First-principles data

HSE06 predicts that the (001) surface of VCr2Pt8 (Immm) (17.3 Å film) (remark: doubtful: it includes the strain energy of another functional's geometry) has a specific surface energy of 1.87 J/m2.
TM gives Pt2GeSi2 (P2_1/m, no. 11) a density of states N(E) averaged over approximately EF ± 0.2 eV of 0.311 states/eV per atom.
HSE06 predicts that SrOs2O6(10-11) (P-31m, no. 162) (10.2 Å film) has a calculated bandgap energy of 0.21 eV.
LDA (VWN) gives Sc3PdGa2 (P4/mmm, no. 123) a density of states N(E) averaged over approximately EF ± 0.4 eV of 0.620 states/eV per atom.
vdW-DF-C09 predicts that the (001) surface of SrMg2Pt (Cmcm) (8.1 Å film) has a vacuum work function of 2.56 eV.
PBEsol predicts that YbNi2P2(100) (I4/mmm, no. 139) (5.8 Å film) has a vacuum work function of 4.07 eV.
r²SCAN+SOC predicts that a neutral Ta vacancy in Ta2WV3C6 (C2/m) (24-atom cell) has a density of states N(E) averaged over approximately EF ± 0.4 eV of 0.392 states/eV per atom.
r2SCAN predicts that a neutral Zn antisite on the La site (Zn_{La}) in La2ZnGe (Fm-3m, no. 225) (32-atom cell) (remark: doubtful: the average over energy may be far from the value at the Fermi level itself, and can even change the other way) has a density of states N(E) averaged over approximately EF ± 0.4 eV of 0.656 states/eV per atom.
HSE06 predicts that LiInSi2O6 clinopyroxene(001) (10.1 Å film) has an electron affinity of 3.71 eV.
r2SCAN predicts that CsAgSnCl6 (P312, no. 149) has a lowest optical-branch frequency at the BZ center (negative for an imaginary mode) of 20.05 cm-1.
r2SCAN predicts that a neutral Cu antisite on the Al site (Cu_{Al}) in IrCuAl2 (Fm-3m, no. 225) (32-atom cell) has an avg. 1NN radial relaxation around the defect (+ outward, − inward) of -0.001 Å and a maximum displacement of a host atom from its unrelaxed position of 0.033 Å.
optB88-vdW gives a neutral Se vacancy (site 1 of 4) in Hf3TaS4Se4 (Cm) (24-atom cell) a density of states N(E) averaged over approximately EF ± 0.4 eV of 0.373 states/eV per atom.
PBEsol predicts that Ca8Mg5Zn (Cmmm, no. 65) has a density of states N(E) averaged over approximately EF ± 0.4 eV of 0.804 states/eV per atom and a mixing energy relative to Ca4Mg3 and Ca4Zn3 in the I4/mmm structure of 3.666 meV/atom.
r2SCAN gives Hf5MnRh4(101) (P4/mmm, no. 123) (9.4 Å film) a mean distance to the closest neighbouring atom of 2.638 Å, a separation of the film's two opposite outermost atomic planes of 8.561 Å and a shortest interatomic distance of 2.459 Å.
r2SCAN gives Ga replacing Ir (Ga_{Ir}) in A15 Mo3Ir (1 in 8) a density of states N(E) averaged over approximately EF ± 0.4 eV of 0.962 states/eV per atom.
HSE06 predicts that RhNiCu2(11-20) (R-3m, no. 166) (3.9 Å film) has a calculated bandgap energy of 0.00 eV.